{"compound": "monoclinic ordered HfS₀.₅Te₁.₅", "space_group": "Pm, #6", "system": "phosphorus-on-tellurium substitution (site 2 of 3), 1 out of 12", "method": "r2SCAN+D3(BJ)", "ΔE_sub [eV]": 0.91}
{"compound": "monoclinic Pd₇Pt₅", "space_group": "Cm, #8", "system": "nickel-on-palladium substitution (site 4 of 7), 1 out of 21", "method": "PET-OMat-S (machine-learned potential)", "ΔE_sub [eV]": 0.00}
{"compound": "hexagonal Rh₆MgSi₄", "space_group": "P6̄m2, #187", "system": "antimony-on-silicon substitution (9-fold site), 1 out of 12", "method": "hybrid DFT (HSE06)", "remark": "doubtful: it includes the strain energy of another functional's geometry", "ΔE_sub [eV]": 1.50}
{"compound": "tetragonal AlGa₂In₃Sb₆", "space_group": "P4̄m2, #115", "system": "tin-on-gallium substitution, 1 out of 4", "method": "DFT (LDA)", "remark": "doubtful: it includes the strain energy of another functional's geometry", "ΔE_sub [eV]": 0.69}
{"compound": "orthorhombic Ni₅Mn₂Si", "space_group": "Pbam, #55", "system": "iron-on-manganese substitution, 1 out of 8", "method": "hybrid DFT (HSE06)", "remark": "doubtful: it includes the strain energy of another functional's geometry", "ΔE_sub [eV]": 0.21}
{"compound": "In6P2AsSb3", "space_group": "Pm", "system": "Te substituting for Sb (site 3 of 3), 1 in 6", "method": "DFT (PBEsol)", "remark": "doubtful", "ΔE_sub [eV]": -0.14}
{"compound": "wolframite-type NiMoO4", "space_group": "P2/c", "system": "Ta substituting for Ni, 1 in 4", "method": "DFT (PBEsol)", "remark": "not the ground state", "ΔE_sub [eV]": -4.95}
{"compound": "monoclinic Al₂Ga₅As₄Sb₃", "space_group": "Cm, #8", "system": "tellurium-on-arsenic substitution (site 4 of 4), 1 out of 12", "method": "r2SCAN+D3(BJ)-ATM", "remark": "doubtful", "ΔE_sub [eV]": 0.84}
{"compound": "orthorhombic OsOCl₂", "space_group": "Immm, #71", "system": "fluorine-on-oxygen substitution, 1 out of 9", "method": "DFT (LDA)", "remark": "doubtful: it includes the strain energy of another functional's geometry", "ΔE_sub [eV]": 0.36}
{"compound": "rhombohedral PbRb₄Br₆", "space_group": "R3̄c, #167", "system": "indium-on-lead substitution, 1 out of 4", "method": "DFT (PBEsol)", "ΔE_sub [eV]": 0.84}
{"compound": "tetragonal lithium oxide", "space_group": "P4₂/mnm, #136", "system": "phosphorus-on-oxygen substitution, 1 out of 8", "method": "DFT (r2SCAN)", "ΔE_sub [eV]": 6.20}
{"compound": "A15 trichromium silicide", "system": "tantalum-on-chromium substitution, 1 out of 24", "method": "DFT (r2SCAN)", "ΔE_sub [eV]": 0.37}
{"compound": "monoclinic CdAg₂SiS₂Se₂", "space_group": "C2, #5", "system": "zinc-on-silver substitution, 1 out of 8", "method": "optB88-vdW", "remark": "doubtful: it includes the strain energy of another functional's geometry", "ΔE_sub [eV]": -0.04}
{"compound": "Cu2HgSiS4", "space_group": "Pmn21", "system": "Nb substituting for Si, 1 in 4", "method": "hybrid DFT (HSE06)", "ΔE_sub [eV]": 0.16}
{"compound": "Ta6AlGe", "space_group": "Pm-3", "system": "In substituting for Ge, 1 in 4", "method": "TM", "remark": "doubtful: it includes the strain energy of another functional's geometry", "ΔE_sub [eV]": 1.20}
{"compound": "AgIn3P2Te2", "space_group": "P-4m2", "system": "Si substituting for P, 1 in 8", "method": "hybrid DFT (HSE06)", "ΔE_sub [eV]": 1.59}
{"compound": "triclinic Ru₅Nb₂Ti₃", "space_group": "P1̄, #2", "system": "hafnium-on-niobium substitution, 1 out of 6", "method": "r2SCAN+SOC", "remark": "doubtful: it includes the strain energy of another functional's geometry", "ΔE_sub [eV]": -1.11}
{"compound": "gallium selenide", "system": "tellurium-on-selenium substitution (site 1 of 3) in a sheet, 1 out of 18", "method": "hybrid DFT (HSE06)", "ΔE_sub [eV]": 0.51}
{"compound": "kesterite Cu2ZnGeS4", "space_group": "I-4", "system": "In substituting for Cu (site 1 of 2), 1 in 8", "method": "DFT (PBEsol)", "ΔE_sub [eV]": 1.72}
{"compound": "triclinic Cd₃Pb₄SeTe₆", "space_group": "P1̄, #2", "system": "sodium-on-cadmium substitution (site 2 of 2), 1 out of 6", "method": "hybrid DFT (HSE06)", "remark": "doubtful: it includes the strain energy of another functional's geometry", "ΔE_sub [eV]": -0.46}
{"compound": "orthorhombic pentatantalum trisilicide", "space_group": "Fmmm, #69", "system": "copper-on-silicon substitution (10-fold site), 1 out of 12", "method": "GAM", "remark": "doubtful: it includes the strain energy of another functional's geometry", "ΔE_sub [eV]": 2.61}
{"compound": "orthorhombic Al₈CuWTi₂", "space_group": "Amm2, #38", "system": "silicon-on-aluminum substitution (next to 6 Al, 2 Cu, 2 Ti and 2 W), 1 out of 24", "method": "hybrid DFT (HSE06)", "remark": "doubtful: it includes the strain energy of another functional's geometry", "ΔE_sub [eV]": 0.34}
{"compound": "VCuAl", "space_group": "P4/nmm", "system": "Ta substituting for V, 1 in 8", "method": "MACE-MPA-0 (machine-learned potential)", "ΔE_sub [eV]": 0.61}
{"compound": "cubic ScBa₂AsO₆", "space_group": "Fm3̄m, #225", "system": "phosphorus-on-arsenic substitution, 1 out of 4", "method": "SCAN+rVV10", "remark": "doubtful: it includes the strain energy of another functional's geometry", "ΔE_sub [eV]": -1.69}
{"compound": "scandium oxychloride", "system": "tellurium-on-chlorine substitution in a sheet, 1 out of 8", "method": "hybrid DFT (HSE06)", "ΔE_sub [eV]": 3.22}
{"compound": "In2Al5As7", "space_group": "Cm", "system": "Zn substituting for Al (site 2 of 5), 1 in 15", "method": "PET-OMAD-S (machine-learned potential)", "ΔE_sub [eV]": 0.81}
{"compound": "Nb6CP2", "space_group": "C2/m", "system": "V substituting for Nb (14-fold site), 1 in 18", "method": "DFT (r2SCAN)", "ΔE_sub [eV]": 0.55}
{"compound": "hexagonal GaAu₂Sr", "space_group": "P6₃/mmc, #194", "system": "silver-on-gold substitution, 1 out of 16", "method": "mBEEF", "remark": "doubtful: it includes the strain energy of another functional's geometry", "ΔE_sub [eV]": 0.66}
{"compound": "SrZn3", "space_group": "C2/m", "system": "Li substituting for Zn (site 3 of 3), 1 in 27", "method": "GAM", "remark": "doubtful: it includes the strain energy of another functional's geometry", "ΔE_sub [eV]": 0.19}
{"compound": "alpha-tin monosulfide", "space_group": "Pnma, #62", "system": "rhodium-on-tin substitution, 1 out of 16", "method": "hybrid DFT (HSE06)", "ΔE_sub [eV]": 0.86}
{"compound": "Ca2MnNi4Ge3", "space_group": "C222", "system": "Y substituting for Ca, 1 in 6", "method": "SevenNet-l3i5 (machine-learned potential)", "remark": "not the ground state", "ΔE_sub [eV]": -0.82}
{"compound": "tetragonal ordered Cd₀.₇₅Hg₀.₂₅S", "space_group": "P4̄m2, #115", "system": "iodine-on-sulfur substitution (next to 4 Cd), 1 out of 16", "method": "DFT (r2SCAN)", "ΔE_sub [eV]": 1.12}